First-principles data

Compound  Space group  System  Functional  Remark  Result
RuCo2GeSi2  P4mm  (110) surface, 8.1 Å film  PET-OMat-S (machine-learned potential)  -  surface energy γ 0.93 J/m^2
MnAu₄Al₂  I4/mmm, tetragonal  -  PBEsol+SOC  -  density of electronic states g(E) within roughly 0.4 eV on either side of the Fermi level 0.419 states/eV per atom; highest spin moment of any atom 3.466 μ_B; maximum absolute m_orb over all atomic sites 0.006 μ_B
Sr2CoVO6  Fm-3m  -  DFT (PBEsol)  -  bulk modulus B 194 GPa
SrY2Sn9  P4/mmm  Hf substituting for Y, 1 in 4  rev-vdW-DF2  -  density of electronic states g(E) within roughly 0.4 eV on either side of the Fermi level 0.524 states/eV per atom
Ag₂In₂GeO₆  C2/m, monoclinic  -  r2SCAN meta-GGA  -  volume per atom 14.6 Å^3/atom
Ba2ZrSnO6  Fm-3m  Pb substituting for Sn, 1 in 4  r2SCAN meta-GGA  -  substitution energy 3.02 eV
Rb2TcCl6  Fm-3m  neutral Rb vacancy, 36-atom cell, from the pure elements  DFT (PBEsol)  -  formation energy E_f 3.85 eV
Bi₅SbSe₃Te₆  -  neutral Se-on-Te antisite (Se_Te) (site 4 of 6) in a sheet, simulation box of 30 atoms  HSE06 hybrid DFT  doubtful  valence band maximum below the vacuum level 5.82 eV
FeSi-type TcSi  -  neutral Si-on-Tc antisite (Si_Tc), simulation box of 32 atoms  r2SCAN meta-GGA  -  density of electronic states g(E) within roughly 0.4 eV on either side of the Fermi level 0.598 states/eV per atom
Zn₂SnSiAs₄  I-42m, tetragonal  -  HISS  -  calculated min. direct gap 1.062 eV; harmonic average of the effective mass of holes over crystal directions 0.165 m_0
ZnAl₂SeTe₃  P1, triclinic  -  vdW-DF2  -  calculated energy band gap 1.34 eV
Ag5In  R3m  Sn substituting for In, 1 in 4  OFR2  doubtful: it includes the strain energy of another functional's geometry  substitution energy 0.33 eV
Nb₅Ir₄Rh  P4/mmm, tetragonal  (101) facet, 11.2 Å thick  HSE06 hybrid DFT  doubtful: it includes the strain energy of another functional's geometry  surface energy γ 2.83 J/m^2
Mg₂Ni₃In  P6₃/mmc, hexagonal  (10-10) facet, 8.8 Å thick  HSE12s  -  calculated energy band gap 0.00 eV
La₄Zn₂In  R-3m, rhombohedral  -  DFT (PBEsol)  -  softest optical mode frequency at q = 0 (negative if unstable) 28.18 1/cm
Hf3NbAl2C2  P3m1  neutral C-on-Al antisite (next to 6 Al and 6 Hf), 32-atom cell  r2SCAN meta-GGA  -  mean radial shift ⟨Δr⟩ of the defect's first neighbours (negative if inward) -0.017 angstrom; maximum atomic displacement in the host lattice 0.257 angstrom
Ag₂Cu  P4/nmm, tetragonal  (101) facet, 8.2 Å thick  DFT (PBEsol)  -  density of electronic states g(E) within roughly 0.2 eV on either side of the Fermi level 0.314 states/eV per atom
Mg4Pt3  R-3m  -  r²SCAN+SOC  -  E_f -0.76 eV/atom
ZrSi₃S₈  P-3m1, trigonal  -  DFT-LDA  -  volume per atom 18.2 Å^3/atom
ZnCd₂In₃P₃Se₃  Cm, monoclinic  -  PET-MAD-S 1.6 (machine-learned potential)  -  volume per atom 26.2 Å^3/atom
CuGe  P6₃/mmc, hexagonal  (10-10) facet, 13.1 Å thick  HSEsol+SOC  -  calculated energy band gap 0.00 eV
ordered Sc₀.₇₅Ga₀.₂₅N  C2/m, monoclinic  neutral Ga monovacancy (V_Ga), simulation box of 32 atoms  r²SCAN+D3(BJ)  doubtful: the moment doesn't fit the electron count, so bands are partly filled on this k-mesh  net spin magnetic moment per cell 1.427 μ_B; highest spin moment of any atom 0.205 μ_B
Hg₂ZnSe₃  P3m1, trigonal  -  Stillinger-Weber (force field)  -  volume per atom 26.2 Å^3/atom
Rb₂PdI₆  I4/m, tetragonal  (101) facet, 6.3 Å thick  DFT (PBEsol)  -  surface energy γ 0.09 J/m^2
LiCd2GaS4  I-42m  neutral Li vacancy, 32-atom cell  DFT (PBEsol)  doubtful: the moment doesn't fit the electron count, so bands are partly filled on this k-mesh  calculated largest Eg near the Fermi energy 1.892 eV; calculated energy gap between occupied and unoccupied states 0.000 eV
K₂HOBr  P2₁/m, monoclinic  (010) facet, 6.3 Å thick  DFT-LDA  -  valence band maximum below the vacuum level 4.66 eV
PdPtGe  P4/nmm, tetragonal  (100) facet, 9.6 Å thick  HSE06 hybrid DFT  doubtful: it includes the strain energy of another functional's geometry  surface energy γ 1.38 J/m^2
VCuAl  -  film, in (001) orientation,, approx. thickness 8 Å, Ag instead of the outermost Cu  optB86b-vdW  -  density of electronic states g(E) within roughly 0.2 eV on either side of the Fermi level 0.681 states/eV per atom
InAu₂Sb  P-6m2, hexagonal  (11-20) facet, 8.6 Å thick  HSE06 hybrid DFT  -  calculated energy band gap 0.00 eV
Se₂S  P2₁, monoclinic  Se-site Cl (Cl_Se) (site 2 of 2), 1 out of 24  evGW0@r²SCAN  -  calculated largest Eg near the Fermi energy 1.342 eV; calculated energy gap between occupied and unoccupied states 1.267 eV
ordered Ba₀.₅Ca₀.₅As  P-6m2, hexagonal  (11-20) facet, 9.5 Å thick  r2SCAN meta-GGA  -  surface energy γ 0.81 J/m^2
LaRu₂B₂  -  film, in (010) orientation,, approx. thickness 9 Å, Y instead of the outermost La  BEEF-vdW  -  E_vac − EF 4.42 eV